Computed values

1. Y$_{5}$Al$_{2}$Sn (space group I4/mcm, No. 140): DFT-r2SCAN number of electrons per f.u. not assigned to any atom 0.13